HSE predicts that CaZrO3 in R-3c (on the lattice of SrZrO3) has a calculated energy band gap of 5.29 eV.
r2SCAN50 gives Cs2KTbCl6 in Fm-3m a calculated energy band gap of 9.40 eV.
HSE predicts that W3GaC2 in P63/mmc (at 12 GPa) has a calculated energy band gap of 0.00 eV.
LDA gives 4H-germanium (+3% uniaxial strain along [0001], other dimensions held) a calculated energy band gap of 0.00 eV.
DD-r2SCANH predicts that CI₂Se₄ in Pna2₁ has a calculated energy band gap of 2.45 eV.
r²SCAN gives NiGe (nickel monogermanide) in P2₁3 a calculated energy band gap of 0.00 eV.
MS0 predicts that Rh₅PtAl₆ in Cmmm has a calculated energy band gap of 0.00 eV.
HSE predicts that CaPt2Au4 in I4/mmm (+2.4% uniaxial strain along [110], other dimensions held) has a calculated energy band gap of 0.00 eV.
HSEsol predicts that Sn₃S₂Se₄ in P3̄m1 (P-3m1 order with 33% unlike pairs) has a calculated energy band gap of 1.20 eV.
HSE predicts that Mg₃Zn₄Se₇ in R3m has a calculated energy band gap of 2.56 eV.
HSE gives BaBe₂ZnB₂O₆F₂ in P3̄ (at 8 GPa) a calculated energy band gap of 7.76 eV.
HSE06+D3(BJ) predicts that laitakarite (Bi₄Se₃) has a calculated energy band gap of 0.00 eV.